Simulation summary

Q: What does DFT-HSE06 give for a silver interstitial defect (Ag_i) in amorphous Ti33.33O66.67 (at.%) (average over sites) (remark: this method missed its lab check; a learned potential made the glass; only 2 of 6 sites gave a value)?
A: The unrelaxed charge transition level from E_VBM, 0 → +1 in the 0 geometry is 2.76 eV and the vertical transition level (0 → +1), depth below the conduction band minimum is 1.45 eV.

Q: What does r2SCAN+rVV10 give for amorphous (SiO2)0.688(MgO)0.271(La2O3)0.042 (remark: a learned potential made the glass; this method failed its lab check; its conductivities tend to be low)?
A: The Allen–Feldman thermal conductivity κAF at T = 600 K is 1.04 W/m·K.

Q: What does r2SCAN+rVV10 give for amorphous C58H42 (at.%, 2.461 g/cc) (remark: a learned potential made the glass; the glass is under strong stress; this method failed its lab check; its conductivities tend to be low)?
A: The Allen–Feldman thermal conductivity κAF at T = 100 K is 0.405 W/m·K, the Allen–Feldman thermal conductivity κAF at T = 150 K is 0.730 W/m·K, the Allen–Feldman thermal conductivity κAF at T = 200 K is 1.04 W/m·K, the Allen–Feldman thermal conductivity κAF at T = 250 K is 1.32 W/m·K, the Allen–Feldman thermal conductivity κAF at T = 400 K is 1.93 W/m·K and the Allen–Feldman thermal conductivity κAF at T = 500 K is 2.20 W/m·K.

Task: estimate the DFT-r2SCAN result for an oxygen interstitial (O_i) in amorphous W25O75 (at.%) (average over sites) (remark: the same calculation in HSE06 failed its lab check; a learned potential made the glass).
Answer: (+1/0) level relative to the valence band maximum 1.27 eV, (0/-1) level relative to the valence band maximum 1.72 eV, (-1/-2) level relative to the valence band maximum 0.70 eV, (+1/-1) level relative to the valence band maximum 1.50 eV, (0/-2) level relative to the valence band maximum 1.21 eV and (+1/-2) level relative to the valence band maximum 1.23 eV

Q: What does r2SCAN+rVV10 give for amorphous As29Ge19Si11Se41 (remark: a learned potential made the glass)?
A: The mass per unit volume is 4.24 g/cm3.

Q: What does DFT-HSE06 give for a nitrogen interstitial defect (N_i) in amorphous Zr18.18Al18.18O63.64 (at.%) (remark: this method missed its lab check; a learned potential made the glass; only 2 of 6 sites gave a value)?
A: The SD of vertical charge transition level from E_VBM across defect sites (q: +1 → 0) is 0.15 eV.

Task: estimate the r2SCAN+rVV10 result for amorphous (TiO2)0.773(Nb2O5)0.184(Ta2O5)0.043 (remark: a learned potential made the glass; this method failed its lab check; its conductivities tend to be low).
Answer: Allen–Feldman thermal conductivity κAF at T = 100 K 0.481 W/m·K, Allen–Feldman thermal conductivity κAF at T = 150 K 0.693 W/m·K, Allen–Feldman thermal conductivity κAF at T = 200 K 0.848 W/m·K, Allen–Feldman thermal conductivity κAF at T = 250 K 0.959 W/m·K, Allen–Feldman thermal conductivity κAF at T = 400 K 1.14 W/m·K and Allen–Feldman thermal conductivity κAF at T = 500 K 1.20 W/m·K

Q: What does DFT-HSE06 give for C on O's site in amorphous SnO2 (remark: this method missed its lab check; a learned potential made the glass; only 2 of 6 sites gave a value)?
A: The SD of vertical charge transition level from E_VBM across defect sites (q: -1 → 0) is 0.12 eV.

Q: What does r2SCAN+rVV10 give for amorphous (In2O3)0.532(Ga2O3)0.27(GeO2)0.198 (remark: a learned potential made the glass; this method failed its lab check; its conductivities tend to be low)?
A: The thermal conductivity (Allen-Feldman, 300 K) is 0.768 W/m·K and the α(300 K) is 0.309 mm²/s.

Q: What does r2SCAN+rVV10 give for amorphous Ge21S61Te18 (remark: a learned potential made the glass; its conductivities tend to be high)?
A: The Cahill minimum lattice thermal conductivity at 300 K is 0.29 W/m·K, the Cahill-Pohl minimum thermal conductivity at high temperature is 0.30 W/m·K, the vL is 2.43 km s⁻¹ and the shear sound velocity is 1.32 km s⁻¹.

Task: estimate the r2SCAN+rVV10 result for amorphous (Ta2O5)0.587(SiO2)0.413 (remark: a learned potential made the glass).
Answer: harmonic heat capacity at 100 K 0.141 J/g·K, harmonic heat capacity at 150 K 0.207 J/g·K, harmonic heat capacity at 200 K 0.258 J/g·K, harmonic heat capacity at 250 K 0.298 J/g·K, harmonic heat capacity at 300 K 0.330 J/g·K and harmonic heat capacity at 400 K 0.374 J/g·K

Task: estimate the r2SCAN+rVV10 result for amorphous (ZrO2)0.565(HfO2)0.305(La2O3)0.13 (remark: a learned potential made the glass; this method failed its lab check; its conductivities tend to be low).
Answer: Allen–Feldman thermal conductivity κAF at T = 100 K 0.425 W/m·K, Allen–Feldman thermal conductivity κAF at T = 150 K 0.591 W/m·K, Allen–Feldman thermal conductivity κAF at T = 200 K 0.710 W/m·K, Allen–Feldman thermal conductivity κAF at T = 250 K 0.793 W/m·K, Allen–Feldman thermal conductivity κAF at T = 400 K 0.920 W/m·K and Allen–Feldman thermal conductivity κAF at T = 500 K 0.958 W/m·K

Task: estimate the r2SCAN+rVV10 result for amorphous Si0.61Al0.39O1.381N0.283 (remark: a learned potential made the glass).
Answer: electronic contribution to the dielectric constant 2.66 and ε(0) 6.32

Q: What does DFT-r2SCAN give for amorphous Ni52Si29Nb19 (remark: a learned potential made the glass)?
A: The density (d) is 7.544 g/cm3, the mean number of nearest neighbours is 11.923, the mean nearest-neighbour bond distance is 2.586 angstrom and the energy of formation is -0.412 eV atom⁻¹.

Q: What does r2SCAN with HSE06's shift give for amorphous (ZnO)0.57(HfO2)0.183(SnO2)0.172(In2O3)0.075 (remark: a learned potential made the glass)?
A: The refractive index at a wavelength of 633 nm is 2.064.

Q: What does DFT-r2SCAN give for amorphous Ti59Ta33Ni8 (remark: a learned potential made the glass)?
A: The density (d) is 9.006 g/cm3, the mean number of nearest neighbours is 12.382, the mean nearest-neighbour bond distance is 2.900 angstrom and the energy of formation is 0.077 eV atom⁻¹.

Q: What does r2SCAN+rVV10 give for amorphous (B2O3)0.341(SiO2)0.485(P2O5)0.174 (remark: a learned potential made the glass; the cells have voids)?
A: The electronic contribution to the dielectric constant is 2.20 and the ε(0) is 4.01.

Q: What does r2SCAN+rVV10 give for amorphous (ZrO2)0.691(Sc2O3)0.212(SrO)0.097 (remark: a learned potential made the glass; this method failed its lab check; its conductivities tend to be low)?
A: The Allen–Feldman thermal conductivity κAF at T = 600 K is 1.17 W/m·K.

Task: estimate the r2SCAN with HSE06's shift result for amorphous Ga8Se92 (remark: a learned potential made the glass).
Answer: refractive index at a wavelength of 1550 nm 2.673

Q: What does r2SCAN+rVV10 give for amorphous Si19In14As7Se60 (remark: a learned potential made the glass; this method failed its lab check; its conductivities tend to be low)?
A: The thermal conductivity (Allen-Feldman, 300 K) is 0.149 W/m·K and the α(300 K) is 0.117 mm²/s.

Q: What does DFT-r2SCAN give for W75Zr25 glass (at.%) (remark: a learned potential made the glass; some cells are partly ordered)?
A: The harmonic heat capacity at 100 K is 0.112 J/g·K, the harmonic heat capacity at 150 K is 0.133 J/g·K, the harmonic heat capacity at 200 K is 0.142 J/g·K, the harmonic heat capacity at 250 K is 0.146 J/g·K, the harmonic heat capacity at 300 K is 0.149 J/g·K and the harmonic heat capacity at 400 K is 0.152 J/g·K.

Q: What does r2SCAN+rVV10 give for amorphous (SnO2)0.543(ZnO)0.37(Al2O3)0.087 (remark: a learned potential made the glass; this method failed its lab check; its conductivities tend to be low)?
A: The Allen–Feldman thermal conductivity κAF at T = 600 K is 0.920 W/m·K.

Q: What does r2SCAN+rVV10 give for amorphous As17Sb33Se50 (remark: a learned potential made the glass)?
A: The harmonic heat capacity at 500 K is 0.266 J/g·K and the harmonic heat capacity at 600 K is 0.267 J/g·K.

Task: estimate the r2SCAN+rVV10 result for amorphous Si40Al31Hf29 oxynitride with 13% N (remark: a learned potential made the glass).
Answer: harmonic heat capacity at 500 K 0.570 J/g·K and harmonic heat capacity at 600 K 0.601 J/g·K